First-principles data

BEEF-vdW predicts that the (001) surface of Ti3Cu2O [P4132] (6.6 Å film) has an E_vac − EF of 4.00 eV. r²SCAN+rVV10 gives VHfTaC3(100) [#107] (7.8 Å thin film) an E_vac − EF of 3.82 eV. DFT-PBEsol gives Fe4Pd3Ni(010) [#12] (4.1 Å thin film) an E_vac − EF of 4.53 eV. DFT (r2SCAN) predicts that RhIn2(111) [#225] (14.5 Å thin film) has an E_vac − EF of 4.08 eV. r²SCAN+SOC predicts that Ta3W4Mo(110) [#123] (6.8 Å thin film) has an E_vac − EF of 4.81 eV. DFT (LDA) predicts that SrCaGa2(010) [#38] (8.2 Å thin film) has an E_vac − EF of 2.17 eV. hybrid DFT (HSE06) predicts that a (001) film of TiCo (slab thickness of about 8 Å) has an E_vac − EF of 4.47 eV. MVS predicts that SnSi8C(010) [#8] (5.6 Å thin film) has an E_vac − EF of 4.95 eV. r²SCAN+rVV10 gives Nb8Rh(110) [#139] (13.7 Å thin film) an E_vac − EF of 4.68 eV. DFT-PBEsol predicts that the (010) surface of WIrRh [P21/m] (8.7 Å film) has an E_vac − EF of 5.22 eV. hybrid DFT (HSE06) predicts that the (100) surface of Ti5In2Sb [I4/mmm] (10.4 Å film) has an E_vac − EF of 4.16 eV. DFT-PBEsol predicts that a (10-11) film of RhPt (approx. thickness: 9 Å, orientation: {533} (parent cubic basis), substitution: Ag for outermost Pt) has an E_vac − EF of 4.90 eV. DFT (r2SCAN) predicts that PtNi2Ag3O6(010) [#12] (13.5 Å thin film) has an E_vac − EF of 5.24 eV. DFT-PBEsol gives Co4InO8(001) [#216] (12.2 Å thin film) (remark: doubtful) an E_vac − EF of 5.43 eV. HSEsol gives SrZn2(11-20) [#194] (8.7 Å thin film) an E_vac − EF of 3.23 eV. DFT (r2SCAN) gives FeCo5Pd(11-20) [#160] (3.8 Å thin film) an E_vac − EF of 4.33 eV.